| compound | symmetry | functional | density [g/cm³] | energy above competing phases [meV/atom] | cohesive energy [eV/atom] | states at Fermi level [per eV per atom] |
|---|---|---|---|---|---|---|
| ZrPb3 | Pm-3m | PBE | 10.72 | 257 | 3.62 | 1.05 |